Calculated properties

compound  symmetry  functional  volume [Å³/atom]
orthorhombic Cs2CrO2  Cmcm, No. 63  r2SCAN  24.3
CsTlHfF6  P-3  r2SCAN  18.5